Bi4Sb2Se3 [P-3m1]; rVV10; harmonic average of the effective mass of holes over crystal directions: 0.153 m₀; shear modulus (VRH average): 25.35 GPa; VRH Young's modulus: 63.47 GPa; elastic stiffness c11: 85.60 GPa; elastic stiffness c12: 23.90 GPa
barium strontium zirconium oxide (BaSrZr2O6) [I-42m]; r²SCAN (remark: doubtful); harmonic average of the effective mass of holes over crystal directions: 2.505 m₀
La2Ti2O7 [C2/m]; LDA; harmonic average of the effective mass of holes over crystal directions: 1.477 m₀
rubidium lithium molybdenum oxide (RbLiMoO4) [I-4]; GGA-PBEsol (remark: doubtful); harmonic average of the effective mass of holes over crystal directions: 4.827 m₀
Cu2Ga2Se2TeS [C2]; r²SCAN; harmonic average of the effective mass of holes over crystal directions: 0.254 m₀; highest Γ-point phonon frequency of the simulation cell: 319.0 cm-1; E_mix (ref. CuGaSeTe and CuGaSeS, both I212121): 4.606 meV atom⁻¹
K2HfCl2I4 [C2/m]; MVS; harmonic average of the effective mass of holes over crystal directions: 1.018 m₀
In5GaP4As2 [P1]; r²SCAN; harmonic average of the effective mass of holes over crystal directions: 0.144 m₀; highest Γ-point phonon frequency of the simulation cell: 333.3 cm-1; E_mix (ref. Ga3P2As and In3P2As, both C222): 10.55 meV atom⁻¹
Y4AsN3 [Pm-3m]; HSE12; harmonic average of the effective mass of holes over crystal directions: 0.147 m₀